First-principles data

Q: What does DFT-r2SCAN give for the (120) facet of Mo2B2O9 (No. 6) (remark: perhaps lowered by a distortion)?
A: The surface energy γ is 0.50 J m-2.

Q: What does DFT-r2SCAN give for the (112) facet of Co3Ni4Pt (No. 47)?
A: The surface energy γ is 2.05 J m-2.

Task: estimate the DFT-PBEsol result for the (001) surface of ZrTaCo2 (P21/m) (no spin).
Answer: surface energy γ 2.04 J m-2

Q: What does DFT-r2SCAN give for the (10-10) facet of Ti5Mn2Pd3 (No. 166) (remark: perhaps lowered by a distortion)?
A: The surface energy γ is 1.68 J m-2.

Task: estimate the DFT-r2SCAN result for the (111) surface of Fe8NiRh7 (Pm-3m).
Answer: surface energy γ 2.32 J m-2

Q: What does DFT-r2SCAN give for the (011) facet of B6O3N4 (No. 43) (remark: may be polar)?
A: The surface energy γ is 1.52 J m-2.

Task: estimate the DFT-r2SCAN result for the (31-1) facet of VPd2 (No. 15).
Answer: surface energy γ 1.81 J m-2

Task: estimate the DFT-r2SCAN result for the (10-12) facet of Li2Fe2Os2O9 (No. 165).
Answer: surface energy γ 1.16 J m-2

Q: What does DFT-r2SCAN give for the (100) facet of Cr3FeNiSiC (No. 216)?
A: The surface energy γ is 2.65 J m-2.

Task: estimate the r²SCAN+U result for the (01-12) facet of FeMoF6 (No. 148).
Answer: surface energy γ 0.68 J m-2

Q: What does r²SCAN+rVV10 give for the (105) facet of Cr2Mn3 (No. 139)?
A: The surface energy γ is 2.16 J m-2.

Q: What does DFT-r2SCAN give for the (110) facet of KBa4B3N6 (No. 229) (remark: may be polar)?
A: The surface energy γ is 0.94 J m-2.

Q: What does DFT-PBEsol give for the (001) facet of WNi2B2 (No. 12) (no spin)?
A: The surface energy γ is 2.35 J m-2.

Task: estimate the DFT-r2SCAN result for the (100) facet of Cs4AuInSn3 (No. 1) (remark: may be polar).
Answer: surface energy γ 0.18 J m-2

Q: What does r²SCAN+rVV10 give for the (110) facet of Zn2SnTe4 (No. 31)?
A: The surface energy γ is 0.36 J m-2.

Task: estimate the DFT-r2SCAN result for the (203) facet of V4MnFe3 (No. 123).
Answer: surface energy γ 2.72 J m-2

Q: What does DFT-r2SCAN give for the (151) facet of Ni5Si (No. 65)?
A: The surface energy γ is 2.30 J m-2.

Q: What does r²SCAN+rVV10 give for the (130) facet of InGaGe2Te (No. 20)?
A: The surface energy γ is 0.72 J m-2.

Q: What does DFT-r2SCAN give for the (110) facet of diantimony tetroxide (No. 5)?
A: The surface energy γ is 0.25 J m-2.

Q: What does DFT-r2SCAN give for the (011) facet of dicopper trioxide (No. 43) (remark: may be polar)?
A: The surface energy γ is 0.91 J m-2.

Task: estimate the DFT-r2SCAN result for the (100) facet of rubidium tetraborate (No. 2).
Answer: surface energy γ 0.33 J m-2

Q: What does DFT-r2SCAN give for the (211) facet of LiFeCo2 (No. 123)?
A: The surface energy γ is 1.41 J m-2.

Task: estimate the DFT-r2SCAN result for the (110) facet of KBe4P3 (No. 215).
Answer: surface energy γ 0.53 J m-2

Q: What does DFT-r2SCAN give for the (110) facet of AcBiThO6 (No. 44) (remark: perhaps lowered by a distortion)?
A: The surface energy γ is 0.40 J m-2.

Task: estimate the DFT-r2SCAN result for the (100) facet of CsKCu4F12 (No. 119).
Answer: surface energy γ 0.49 J m-2

Task: estimate the DFT-r2SCAN result for the (100) surface of Ti4Ni3Sn4 (P-43m) (no spin).
Answer: surface energy γ 1.39 J m-2

Q: What does r²SCAN+U give for the (120) facet of MnThO3 (No. 62)?
A: The surface energy γ is 1.15 J m-2.

Task: estimate the r²SCAN+U result for the (11-20) surface of rhombohedral BiFeO3 (R3c).
Answer: surface energy γ 1.14 J m-2

Task: estimate the DFT-r2SCAN result for the (20-1) facet of Zr4NiSi4 (No. 12) (no spin).
Answer: surface energy γ 2.00 J m-2

Task: estimate the DFT-r2SCAN result for the (110) facet of Ni2Pd16B3 (No. 12).
Answer: surface energy γ 1.65 J m-2

Task: estimate the DFT-r2SCAN result for the (110) facet of Ti3P-type Ta3Si.
Answer: surface energy γ 2.43 J m-2

Q: What does DFT-r2SCAN give for the (101) facet of MnFeSi (No. 62)?
A: The surface energy γ is 2.04 J m-2.